Computed values

Al8Se5S3 [Pm, No. 6], +0.8% biaxial strain in the (001) plane by PBE+D3(BJ) → lattice constant a 6.386 Å, lattice constant b 3.690 Å, lattice constant c 16.13 Å, density 3.089 g/cm³, mean distance to the nearest neighbour 2.383 Å, shortest distance from Al to its first shell of neighbours 2.331 Å